First-principles data

formula; space group; method; remark; calculated energy band gap [eV]
V3Ni2Rh3; Pmmm; r2SCAN; -; 0.00
Na3Ca2SbO6; #70; r2SCAN; -; 3.52
MnAlSi; I4mm; r2SCAN; -; 0.87
silver hexafluorotantalate (AgTaF6); #148; HSE06; -; 5.42
Na5V2N5; #12; HSE06; -; 2.54
calcium orthotellurate (Ca3TeO6); #14; HSE06; -; 5.45
RbK2Gd(AsO4)2; #164; HSE06; -; 5.75
RbTlMn2Br8; #147; HSE06; -; 1.68
Cs5KBi2; P-6m2; HSE06; -; 0.27
ScZrTiIn; #129; r2SCAN; -; 0.00
Cs3DyY2S6; C2/m; HSE06; 4f levels left out; 3.04
C3H7NO5; #14; HSE06; -; 6.57
Cm2PoS2; P-3m1; HSE06; -; 2.33
C11H13ClN2O; P-1; HSE06; -; 3.98
Na4Cr3VSe8; #166; HSE06; -; 1.19
KTl2BrF2; P21/m; r2SCAN+rVV10; -; 3.11